{"compound": "InAl2NAs2", "space_group": "Cm", "method": "PET-MAD-S 1.6 (machine-learned potential)", "VRH shear modulus G [GPa]": 46.40, "Young's modulus E in the Hill approximation [GPa]": 117.9, "Poisson's ratio from the Hill-averaged bulk and shear moduli": 0.270, "Vickers hardness (empirical model) [GPa]": 7.006, "polycrystalline longitudinal sound velocity [km s⁻¹]": 5.561, "v_t (polycrystal) [km s⁻¹]": 3.121}
{"compound": "Pd3PtSi4", "space_group": "Pm", "method": "MACE-MPA-0 (machine-learned potential)", "VRH shear modulus G [GPa]": 62.23, "Young's modulus E in the Hill approximation [GPa]": 164.5, "highest zone-center phonon frequency of the computed cell [1/cm]": 336.4, "enthalpy of mixing ΔH_mix from the Pnma end members PtSi and PdSi [meV per atom]": -3.510, "Poisson's ratio from the Hill-averaged bulk and shear moduli": 0.322, "polycrystalline longitudinal sound velocity [km s⁻¹]": 5.198}
{"compound": "NiPt2Ag5", "space_group": "Cmmm", "method": "EAM (force field)", "VRH shear modulus G [GPa]": 44.32, "Young's modulus E in the Hill approximation [GPa]": 120.4, "highest zone-center phonon frequency of the computed cell [1/cm]": 203.5, "enthalpy of mixing ΔH_mix from the Cmmm end members Pt3Ag5 and Ni3Ag5 [meV per atom]": 19.70, "Poisson's ratio from the Hill-averaged bulk and shear moduli": 0.359, "polycrystalline longitudinal sound velocity [km s⁻¹]": 3.885}
{"compound": "MgSiSbAs", "space_group": "I212121", "method": "DFT-HSE06", "VRH shear modulus G [GPa]": 26.99, "Young's modulus E in the Hill approximation [GPa]": 69.67, "Poisson's ratio from the Hill-averaged bulk and shear moduli": 0.291, "polycrystalline longitudinal sound velocity [km s⁻¹]": 4.846, "v_t (polycrystal) [km s⁻¹]": 2.632, "elastic-constant Debye temperature T_D [K]": 293.1}
{"compound": "YWO4", "space_group": "Cmmm", "method": "MACE-MPA-0 (machine-learned potential)", "VRH shear modulus G [GPa]": 68.88, "Young's modulus E in the Hill approximation [GPa]": 181.9, "Poisson's ratio from the Hill-averaged bulk and shear moduli": 0.321, "polycrystalline longitudinal sound velocity [km s⁻¹]": 6.179, "v_t (polycrystal) [km s⁻¹]": 3.175, "elastic-constant Debye temperature T_D [K]": 443.1}
{"compound": "Sc8P4SeS3", "space_group": "Fmm2", "method": "PET-OMAD-S (machine-learned potential)", "VRH shear modulus G [GPa]": 62.63, "Young's modulus E in the Hill approximation [GPa]": 155.3, "highest zone-center phonon frequency of the computed cell [1/cm]": 374.5, "enthalpy of mixing ΔH_mix from the Pmmn end members Sc2PSe and Sc2PS [meV per atom]": 3.356, "Poisson's ratio from the Hill-averaged bulk and shear moduli": 0.240, "polycrystalline longitudinal sound velocity [km s⁻¹]": 6.926}
{"compound": "Pd6Ag2Cu3", "space_group": "R-3m", "method": "EAM (force field)", "VRH shear modulus G [GPa]": 41.60, "Young's modulus E in the Hill approximation [GPa]": 114.6, "C11 [GPa]": 233.5, "C12 [GPa]": 132.7, "C13 [GPa]": 111.3, "C33 [GPa]": 231.3}
{"compound": "Ti4NbW3Cu4", "space_group": "I4mm", "method": "PET-OMat-S (machine-learned potential)", "VRH shear modulus G [GPa]": 68.23, "Young's modulus E in the Hill approximation [GPa]": 179.9, "highest zone-center phonon frequency of the computed cell [1/cm]": 273.0, "enthalpy of mixing ΔH_mix from the P4/nmm end members TiWCu and TiNbCu [meV per atom]": 0.733, "Poisson's ratio from the Hill-averaged bulk and shear moduli": 0.319, "polycrystalline longitudinal sound velocity [km s⁻¹]": 5.051}
{"compound": "Hf2Zr2V3Fe3W2", "space_group": "R3m", "method": "MACE-MPA-0 (machine-learned potential)", "VRH shear modulus G [GPa]": 55.44, "Young's modulus E in the Hill approximation [GPa]": 149.0, "highest zone-center phonon frequency of the computed cell [1/cm]": 275.9, "enthalpy of mixing ΔH_mix from the R-3m end members Zr4V3Fe3W2 and Hf4V3Fe3W2 [meV per atom]": 0.087, "Poisson's ratio from the Hill-averaged bulk and shear moduli": 0.344, "polycrystalline longitudinal sound velocity [km s⁻¹]": 4.722}
{"compound": "K3RbLi4Te4", "space_group": "I4mm", "method": "DFT-HSE06", "VRH shear modulus G [GPa]": 12.12, "Young's modulus E in the Hill approximation [GPa]": 30.27, "enthalpy of mixing ΔH_mix from the P4/nmm end members RbLiTe and KLiTe [meV per atom]": 2.259, "Poisson's ratio from the Hill-averaged bulk and shear moduli": 0.248, "polycrystalline longitudinal sound velocity [km s⁻¹]": 3.290, "v_t (polycrystal) [km s⁻¹]": 1.903}
{"compound": "SrMgP2O7", "space_group": "C2", "method": "DFT-r2SCAN", "VRH shear modulus G [GPa]": 49.99, "Young's modulus E in the Hill approximation [GPa]": 129.0, "highest zone-center phonon frequency of the computed cell [1/cm]": 1131, "enthalpy of mixing ΔH_mix from the C2/m end members Sr2P2O7 and Mg2P2O7 [meV per atom]": 14.83, "Poisson's ratio from the Hill-averaged bulk and shear moduli": 0.290, "polycrystalline longitudinal sound velocity [km s⁻¹]": 6.901}
{"compound": "ScSnO2", "space_group": "R-3m", "method": "MACE-MPA-0 (machine-learned potential)", "VRH shear modulus G [GPa]": 49.12, "Young's modulus E in the Hill approximation [GPa]": 127.6, "C11 [GPa]": 193.2, "C12 [GPa]": 66.28, "C13 [GPa]": 44.16, "C33 [GPa]": 260.8}
{"compound": "Fe4Co3PtNi2", "space_group": "P4mm", "method": "EAM (force field)", "VRH shear modulus G [GPa]": 62.63, "Young's modulus E in the Hill approximation [GPa]": 168.6, "C11 [GPa]": 212.1, "C12 [GPa]": 172.5, "C13 [GPa]": 164.6, "C33 [GPa]": 211.6}
{"compound": "Mg4ScZn5", "space_group": "P4/mmm", "method": "MACE-MPA-0 (machine-learned potential)", "VRH shear modulus G [GPa]": 21.26, "Young's modulus E in the Hill approximation [GPa]": 55.33, "C11 [GPa]": 61.71, "C12 [GPa]": 38.76, "C13 [GPa]": 41.90, "C33 [GPa]": 50.72}
{"compound": "In3GaAs2Sb2", "space_group": "Amm2", "method": "GAM", "VRH shear modulus G [GPa]": 22.78, "Young's modulus E in the Hill approximation [GPa]": 56.41, "Poisson's ratio from the Hill-averaged bulk and shear moduli": 0.238, "Vickers hardness (empirical model) [GPa]": 3.439, "polycrystalline longitudinal sound velocity [km s⁻¹]": 3.616, "v_t (polycrystal) [km s⁻¹]": 2.119}
{"compound": "CdHgZn2Te3Se", "space_group": "Pm", "method": "Stillinger-Weber (force field)", "VRH shear modulus G [GPa]": 21.48, "Young's modulus E in the Hill approximation [GPa]": 56.63, "highest zone-center phonon frequency of the computed cell [1/cm]": 289.6, "enthalpy of mixing ΔH_mix from the Pm end members CdHgZn2Te4 and CdHgZn2Se4 [meV per atom]": -8.538, "Poisson's ratio from the Hill-averaged bulk and shear moduli": 0.318, "polycrystalline longitudinal sound velocity [km s⁻¹]": 3.555}
{"compound": "Ba2Mg2SiGe", "space_group": "Pmc21", "method": "DFT-PBEsol", "VRH shear modulus G [GPa]": 24.73, "Young's modulus E in the Hill approximation [GPa]": 60.91, "highest zone-center phonon frequency of the computed cell [1/cm]": 249.5, "enthalpy of mixing ΔH_mix from the Pnma end members BaMgSi and BaMgGe [meV per atom]": 0.21, "Poisson's ratio from the Hill-averaged bulk and shear moduli": 0.232, "polycrystalline longitudinal sound velocity [km s⁻¹]": 4.052}
{"compound": "Ca2ZrSnS6", "space_group": "P21/c", "method": "PET-OMAD-S (machine-learned potential)", "VRH shear modulus G [GPa]": 30.31, "Young's modulus E in the Hill approximation [GPa]": 78.90, "Poisson's ratio from the Hill-averaged bulk and shear moduli": 0.301, "polycrystalline longitudinal sound velocity [km s⁻¹]": 5.360, "v_t (polycrystal) [km s⁻¹]": 2.858, "elastic-constant Debye temperature T_D [K]": 341.4}
{"compound": "Sn2SiGe", "space_group": "P63mc", "method": "MACE-MPA-0 (machine-learned potential)", "VRH shear modulus G [GPa]": 20.28, "Young's modulus E in the Hill approximation [GPa]": 53.87, "highest zone-center phonon frequency of the computed cell [1/cm]": 316.7, "enthalpy of mixing ΔH_mix from the P63/mmc end members SnGe and SnSi [meV per atom]": 7.179, "Poisson's ratio from the Hill-averaged bulk and shear moduli": 0.328, "Vickers hardness (empirical model) [GPa]": 3.063}
{"compound": "Sr2SnI6", "space_group": "C2/m", "method": "SevenNet-l3i5+D3(BJ) (machine-learned potential)", "VRH shear modulus G [GPa]": 4.97, "Young's modulus E in the Hill approximation [GPa]": 13.07, "Poisson's ratio from the Hill-averaged bulk and shear moduli": 0.315}
{"compound": "ZnHg2SSe2", "space_group": "Cmc21", "method": "Stillinger-Weber (force field)", "VRH shear modulus G [GPa]": 24.26, "Young's modulus E in the Hill approximation [GPa]": 64.66, "highest zone-center phonon frequency of the computed cell [1/cm]": 430.5, "Poisson's ratio from the Hill-averaged bulk and shear moduli": 0.333, "polycrystalline longitudinal sound velocity [km s⁻¹]": 3.661, "v_t (polycrystal) [km s⁻¹]": 1.834}
{"compound": "NaCu3ZrTeSeS2", "space_group": "Cm", "method": "SevenNet-l3i5 (machine-learned potential)", "VRH shear modulus G [GPa]": 16.84, "Young's modulus E in the Hill approximation [GPa]": 43.87, "highest zone-center phonon frequency of the computed cell [1/cm]": 384.0, "Poisson's ratio from the Hill-averaged bulk and shear moduli": 0.302, "polycrystalline longitudinal sound velocity [km s⁻¹]": 3.568, "v_t (polycrystal) [km s⁻¹]": 1.899}
{"compound": "TaW2B4", "space_group": "Immm", "method": "SevenNet-l3i5 (machine-learned potential)", "VRH shear modulus G [GPa]": 124.2, "Young's modulus E in the Hill approximation [GPa]": 330.9, "Poisson's ratio from the Hill-averaged bulk and shear moduli": 0.332, "polycrystalline longitudinal sound velocity [km s⁻¹]": 5.904, "v_t (polycrystal) [km s⁻¹]": 2.962, "elastic-constant Debye temperature T_D [K]": 460.4}
{"compound": "Nb4Al2CN", "space_group": "P-3m1", "method": "PET-OMat-S (machine-learned potential)", "VRH shear modulus G [GPa]": 90.10, "Young's modulus E in the Hill approximation [GPa]": 228.4, "C11 [GPa]": 251.8, "C12 [GPa]": 74.86, "C13 [GPa]": 143.6, "C33 [GPa]": 272.6}